Crystal, Symmetry, System, Method, Longitudinal elastic stiffness along the plane's normal [GPa]
hexagonal tungsten(IV) sulfide, P6_3/mmc, "cleavage on the (0001) plane, 2H structure, cleaved at a 3.12 Å interplanar gap, exposing sulfur on both faces", r²SCAN+rVV10, 50